| compound | space group | method | rise of the highest Raman-active line for 1% of linear compression [cm⁻¹] |
|---|---|---|---|
| GeN4ScTa | P41 | r²SCAN | 31.2 |
| GeIr | Pnma | r²SCAN | 9.60 |